compound & system & method & remark & ¹⁷O quadrupolar coupling constant C_Q [MHz] \\
\hline
low-density amorphous InGaZnO$_{4}$ (5.24 g/cm³) & O atom (bonded to 1 In, 1 Ga and 1 Zn; 2.98 Å from the defect) at interstitial H (charge +1; as a hydroxyl; nearest metals Ga at 2.4 Å, In at 2.6 Å, Zn at 3.2 Å, Zn at 3.4 Å and Ga at 3.8 Å) & HSE06 on r2SCAN geometries & such values missed their lab check; a learned potential made the glass; the structure isn't a minimum in HSE06 & 6.24 \\